Computed values

GGA-PBEsol run on MoSeTe (Amm2) (remark: doubtful: it includes the strain energy of another functional's geometry) finished: energy difference ΔE with respect to the Pm ordered configuration = 8.224 meV per atom
HSE run on GaAl3N4 (Cc) (remark: doubtful: it includes the strain energy of another functional's geometry) finished: energy difference ΔE with respect to the Pm ordered configuration = -0.395 meV per atom